Crystal & Space group & System & Method & Remark & ω_max(Γ) [cm-1] \\
\hline
Ag2HgSnS4 & I-42m & +0.5% uniaxial strain along [001] & DFT-r2SCAN & without LO-TO splitting & 335 \\
AuCa2Pd & Fm-3m & +0.5% equibiaxial strain in (110) & SOGGA & without LO-TO splitting & 219 \\
ZnCd4S2Se3 & Imm2 & - & DFT-PBEsol & without LO-TO splitting & 282 \\
gittinsite (CaO7Si2Zr) & - & - & DFT-PBEsol & without LO-TO splitting & 1017 \\